Computed values

When YNiAl4Ge2 [No. 166] is calculated with r²SCAN, the formation energy is -0.56 eV per atom.
We ran r2SCAN+U on Mn2Pt3O8 [No. 166] and found that its formation energy is -1.04 eV per atom.
We ran GGA-PBE on Fe2O2(CO3) [No. 9] and found that its formation energy is -1.25 eV per atom.
We ran r2SCANh on MgZn3S4 [P3m1] and found that its formation energy is -1.14 eV per atom.
We ran r2SCAN+rVV10 on Ba3Ac2Sb2Se3 [R3m] and found that its formation energy is -1.99 eV per atom.
When NaSn3SbTe5 [No. 160] is calculated with r2SCAN+rVV10, the formation energy is -0.38 eV per atom.
When TiVS2 [No. 187] is calculated with r²SCAN, the formation energy is -1.32 eV per atom.
We ran r2SCAN+rVV10 on Ba3Ag2C6S4 [No. 166] and found that its formation energy is -0.94 eV per atom.
When KCuF4 [No. 12] is calculated with r²SCAN, the formation energy is -2.14 eV per atom.
We ran r²SCAN on MgRu2O6 [No. 136] and found that its formation energy is -1.53 eV per atom.
When clinopyroxene MgFeSi2O6 [C2/c] is calculated with r2SCAN+U, the formation energy is -2.82 eV per atom. Experiment gives MgFeSi2O6 (hypersthene, Pbca) a formation enthalpy of -658.6 kcal/mol, or -2.856 eV/atom.
We ran r²SCAN on NaCaRh2In2 [No. 11] and found that its formation energy is -0.39 eV per atom.